CF3CHCHC(CF3)O adsorbed on θ-CuAl2(101) (Al/Cu-terminated) / optB88-vdW//rev-vdW-DF2 (remark: the same calculation in rev-vdW-DF2 missed its lab check on binding energies; the surface itself rearranges) / harmonic Gibbs free energy of adsorption at 10 Pa and 200 °C -0.94 eV / harmonic Gibbs free energy of adsorption at 10 Pa and 300 °C -0.63 eV / harmonic Gibbs free energy of adsorption at 10 Pa and 400 °C -0.33 eV